Sr<sub>2</sub>InSbO<sub>6</sub> [C2/m], fluorine substitutional on oxygen (3-fold site), 1 in 18
functional: DFT (PBEsol)
substitutional energy: -0.19 eV

Ta<sub>3</sub>TiCu<sub>3</sub> [P-6m2]
functional: EAM (force field)
speed of sound (shear waves, polycrystal): 1.534 km/s
Debye temperature (elastic): 208.4 K

SrRhGa<sub>3</sub>(1 0 0) [I4mm], 8.7 Å film
functional: PET-MAD-S 1.6 (machine-learned potential)
surface energy: 0.91 J m-2

Sc<sub>5</sub>S<sub>6</sub> [C2/m], yttrium substitutional on scandium (site 3 of 3), 1 in 15
functional: DFT (PBEsol)
substitutional energy: -0.11 eV

BaAg2O2 [I41/amd]
functional: DFT (PBEsol)
formation energy per atom: -1.14 eV per atom

CsKAgSb(1 1 0) [Ama2], 5.1 Å film
functional: HSE06 hybrid DFT
ionization potential: 2.39 eV

MgCd<sub>4</sub>Hg<sub>3</sub>S<sub>8</sub> [P3m1], zinc substitutional on mercury (site 3 of 3), 1 in 9
functional: HISS
theoretical widest gap in the density of states around E<sub>F</sub>: 1.908 eV
theoretical E<sub>LUMO</sub> − E<sub>HOMO</sub>: 1.908 eV

Ir<sub>3</sub>Si [I4/mcm], ruthenium substitutional on silicon, 1 in 8
functional: r2SCAN meta-GGA
DOS within ~0.4 eV of E<sub>F</sub>: 0.580 states/eV per atom
degree of spin polarisation around E<sub>F</sub>: -2.62 %
net spin magnetic moment per cell: 1.027 Bohr magnetons
largest local magnetic moment (spin contribution): 0.673 Bohr magnetons

Rb<sub>3</sub>Ag<sub>3</sub>As<sub>2</sub> [R-3m]
functional: DFT (PBEsol)
remark: doubtful
reciprocal of the direction-averaged inverse hole effective mass: 0.737 mₑ

Ca<sub>2</sub>RhAl(11-20) [R3m], 6.3 Å film
functional: PET-OMAD-S (machine-learned potential)
surface energy: 0.87 J m-2

HfZr<sub>2</sub>Ga<sub>2</sub> [P4/mbm]
functional: DFT (PBEsol)
DOS within ~0.2 eV of E<sub>F</sub>: 1.084 states/eV per atom
modulus of rigidity (Hill average): 75.61 GPa
E<sub>VRH</sub>: 188.9 GPa
elastic stiffness coefficient c<sub>11</sub>: 226.1 GPa
elastic stiffness coefficient c<sub>12</sub>: 69.49 GPa
elastic stiffness coefficient c<sub>13</sub>: 93.32 GPa

WMoSn [I4/mmm], neutral tin vacancy, 30-atom cell, from the pure elements
functional: r2SCAN meta-GGA
formation enthalpy: 2.25 eV